| Formula | Space group | System | Functional | Remark | Result |
|---|---|---|---|---|---|
| TaSi3C4 | P3m1 | - | r2SCAN | - | lattice parameter a 3.138 Å; unit-cell edge length c 21.14 Å |
| Hf<sub>5</sub>ZrN<sub>6</sub> | P-3m1 | neutral Zr<sub>Hf</sub> (site 2 of 3), 36 atoms per supercell, pure elements as reference | SevenNet-l3i5 (machine-learned potential) | - | E<sub>f</sub> 0.10 eV |
| γ-lithium aluminate | - | (0 0 1) slab, t<sub>film</sub> = 9.4 Å | SevenNet-l3i5 (machine-learned potential) | - | surface energy 1.59 J m-2 |
| Ga4AlAs5 | Cm | - | PBEsol | doubtful: it includes the strain energy of another functional's geometry | formation energy per atom -0.35 eV atom⁻¹ |